Calculated properties

We ran DFT (PBEsol) on Mg4NiRhCo2Sb4 [I222] and found that its density of states within about 0.4 eV of the Fermi level is 0.609 states/eV per atom, its spin polarisation near the Fermi level is -7.76 %, its largest spin moment on one atom is 0.826 μB and its energy of mixing from Mg2RhCoSb2 and Mg2NiCoSb2 in the Ibam structure is 6.278 meV/atom.

When the Si_Al defect (site 8 of 15) in Co₄Al₁₃ [Pnnm] (1/78 substitution) is calculated with HISS, the density of states within about 0.4 eV of the Fermi level is 0.217 states/eV per atom.

We ran hybrid DFT (HSE06) on YScTi₂V₂Ir₄ [C222] and found that its density of states within about 0.4 eV of the Fermi level is 0.534 states/eV per atom, its shear modulus (Hill average) is 51.35 GPa, its Young's modulus (Hill average) is 140.7 GPa, its highest zone-centre vibration of the computed cell is 363.4 cm⁻¹, its Poisson's ratio (Hill average) is 0.370 and its longitudinal speed of sound in a polycrystal is 4.943 km/s.

We ran DFT (r2SCAN) on Ti₈CoRhAl₆ [P1] and found that its density of states within about 0.4 eV of the Fermi level is 0.806 states/eV per atom.

When Pd₆AgGa₂ [Fmmm] is calculated with optB88-vdW, the density of states within about 0.4 eV of the Fermi level is 0.372 states/eV per atom.

When IrPd₃Al₄ [R3] is calculated with optB88-vdW, the density of states within about 0.4 eV of the Fermi level is 0.382 states/eV per atom.

When Sc substituting for Hf in HfTaV2Ge2 [P4mm] (1 in 4) is calculated with HISS, the density of states within about 0.4 eV of the Fermi level is 0.286 states/eV per atom.

We ran DFT (r2SCAN) on Ta substituting for Sr (17-fold site) in Sr3Zn11 [Immm] (11.1% Ta) and found that its density of states within about 0.4 eV of the Fermi level is 0.389 states/eV per atom.

When the Al_Ni defect in MgY₂Ni [P4/mmm] (doped with 12.5% aluminum) is calculated with TM, the density of states within about 0.4 eV of the Fermi level is 0.778 states/eV per atom.

We ran MS1 on the Ta_Nb defect (12-fold site) in Nb₅Se₄ [I4/m] (1/15 substitution) (remark: doubtful: the average over energy may be far from the value at the Fermi level itself, and can even change the other way) and found that its density of states within about 0.4 eV of the Fermi level is 0.524 states/eV per atom.

We ran hybrid DFT (HSE06) on As substituting for Ge in ScGe [Cmcm] (12.5% As) and found that its density of states within about 0.4 eV of the Fermi level is 0.367 states/eV per atom.

We ran hybrid DFT (HSE06) on W substituting for Ir in A15 V3Ir [Pm-3n] (1 in 8) and found that its density of states within about 0.4 eV of the Fermi level is 0.456 states/eV per atom.